Calculated properties

With HSE06, we obtain for a neutral rubidium vacancy in RbKAuSb [P21/m, no. 11] (32-atom simulation cell) a calculated largest gap near EF of 1.233 eV, a calculated energy separation between the highest filled and lowest empty states of 0.027 eV and a net magnetic moment of the simulation cell (spin only) of 1 Bohr magnetons. With LDA, we obtain for Pu2Pt [Pnma, no. 62] a DOS within ~0.4 eV of EF of 3.333 states/eV per atom, a spin polarisation near the Fermi level of 76.15 % and a max. atomic spin moment ms of 4.896 Bohr magnetons. Calculations on a neutral Pd vacancy (site 1 of 3) in SrPd4Si [Pmma] (24-atom cell) with AM05 yield a DOS within ~0.4 eV of EF of 0.352 states/eV per atom. With r2SCAN, we obtain for the (001) surface of Sc2Hf2N3 [C2/m] (10.8 Å film) a specific surface energy of 1.8 J/m². Calculations on Ga2GeSe [I-42d, no. 122] with HSE06 yield a calculated Eg of 1.1 eV. Calculations on the (0001) surface of Li2NiO2 [P-3m1] (4.9 Å film) with PBEsol+U yield a specific surface energy of 0.6 J/m². With r2SCAN, we obtain for LaZr2NbO8 [C2, no. 5] an a-axis lattice constant of 7.484 Å, a b lattice parameter of 10.72 Å and a unit cell dimension c of 5.292 Å. Calculations on Hf3Fe2Cu [P4/mmm, no. 123] with PBEsol yield an a-axis lattice constant of 3.091 Å and a unit cell dimension c of 9.653 Å. Calculations on Lu substituting for Sc in Sc4TiAl3 [P4/mmm] (1 in 16) with v2-sregTM yield a DOS within ~0.4 eV of EF of 0.693 states/eV per atom, a spin polarisation near the Fermi level of 8.35 %, a net magnetic moment of the simulation cell (spin only) of 12.57 Bohr magnetons and a max. atomic spin moment ms of 1.497 Bohr magnetons. With PBEsol, we obtain for Ru substituting for Si in TaSi2 [P3112] (1 in 18) a DOS within ~0.4 eV of EF of 0.380 states/eV per atom. With optPBE-vdW, we obtain for the (001) facet of RbSb2Se4 [P-1, no. 2] (film 9.3 angstroms in thickness) a calculated Eg of 1.7 eV. Calculations on a (0001) thin film of CoNi2 (parent-cubic {111} orientation, thickness of about 12 Å, with replacement of the outermost nickel by iron) with PBEsol+SOC yield a DOS within ~0.2 eV of EF of 1.459 states/eV per atom, a max. atomic spin moment ms of 2.345 Bohr magnetons and a maximum on-site orbital magnetic moment (absolute value) of 0.079 Bohr magnetons. Calculations on the (100) facet of TiNi2Cu [Pmmn, no. 59] (film 6.3 angstroms in thickness) with optPBE-vdW yield a DOS within ~0.2 eV of EF of 0.422 states/eV per atom. With r2SCAN, we obtain for platinum at the silicon position in 3C-SiC (1 of 16 replaced) an a-axis lattice constant of 4.384 Å, an average nearest-neighbor distance at the 4-coordinate dopant site of 2.059 Å and an atomic volume change ΔΩ/Ω0 of 1.920 %. Calculations on zinc at the aluminum position (site 2 of 2) in D022 VAl3 [I4/mmm, no. 139] (1 of 27 replaced) with HISS yield a DOS within ~0.4 eV of EF of 0.234 states/eV per atom. Calculations on the (010) surface of Mg2C3 [C2/m] (7.0 Å film) with N12 yield an IP of 3.8 eV. Calculations on the (001) facet of Ti3Zn2O [P4132, no. 213] (film 10.1 angstroms in thickness) with PBEsol yield a DOS within ~0.2 eV of EF of 0.892 states/eV per atom. Calculations on a neutral Te vacancy (site 4 of 4) in Cd4Hg3Se3Te4 [Cm] (42-atom cell) with HSE06 yield a calculated largest gap near EF of 0.524 eV and a calculated energy separation between the highest filled and lowest empty states of 0.524 eV. With PBEsol, we obtain for the (11-20) facet of ordered Cs1.5Rb0.5KSb [P3m1, no. 156] (film 6.1 angstroms in thickness) an E_vac − E_CBM of 1.7 eV. With HSE06+D3(BJ), we obtain for an isolated sheet of ZrSeHI [R3m, no. 160] (2-layer) (remark: doubtful) an E_vac − E_CBM of 2.4 eV. With rVV10, we obtain for an isolated sheet of AsS2 [C2, no. 5] (1-layer-thick film) a directional harmonic mean hole mass ⟨1/mh*⟩⁻¹ of 0.475 m_0. Calculations on CaMg4NbO6 [C2/m, no. 12] with PBEsol yield an enthalpy of formation of -2.4 eV/atom. Calculations on phosphorus at the sulfur position (site 1 of 2) in ordered ZnS0.5Se0.25Te0.25 [Pm, no. 6] ((001) biaxial strain ε = -2.4% (a {10-10} plane of the underlying hexagonal structure), substituted fraction 1/8) with MACE-MPA-0+D3(BJ) (machine-learned potential) yield an energy of substitution of 1.4 eV. Calculations on the (11-20) surface of AlB2-type CrB2 [P6/mmm] (7.4 Å film) with PBEsol yield a specific surface energy of 2.8 J/m². With PBEsol, we obtain for the (100) facet of Ir4Al [I4/m, no. 87] (film 9.0 angstroms in thickness) a work function of 4.9 eV. Calculations on a neutral cesium vacancy in Cs2AuBi [Cmcm, no. 63] (32-atom simulation cell) with r²SCAN+D3(BJ)-ATM yield a calculated largest gap near EF of 1.160 eV and a calculated energy separation between the highest filled and lowest empty states of 0.000 eV. Calculations on a neutral aluminum vacancy in a sheet of GaAlSe3 (60-atom simulation cell) with HISS yield a calculated largest gap near EF of 2.129 eV, a net magnetic moment of the simulation cell (spin only) of 3 Bohr magnetons and a max. atomic spin moment ms of 0.542 Bohr magnetons. With M06-HF, we obtain for ordered CsCl0.25I0.75 [Cmmm, no. 65] a calculated largest gap near EF of 9.157 eV and a calculated energy separation between the highest filled and lowest empty states of 9.157 eV. Calculations on the (100) facet of BiSb3Se6 [P21/m, no. 11] (film 11.4 angstroms in thickness) with HSE06 yield an IP of 5.5 eV. With HSE06, we obtain for the (100) facet of Cs2SCl4Br2 [I4/mmm, no. 139] (film 11.1 angstroms in thickness) a specific surface energy of 0.1 J/m². Calculations on Ca4NiO6 [R-3c, no. 167] with PBEsol+U yield a calculated largest gap near EF of 1.457 eV and a calculated energy separation between the highest filled and lowest empty states of 1.457 eV. With r2SCAN, we obtain for manganese at the copper position (site 2 of 2) in Y2Cu2Te [P-6m2, no. 187] (x_Mn = 25%) (remark: doubtful) a net magnetic moment of the simulation cell (spin only) of 3.246 Bohr magnetons.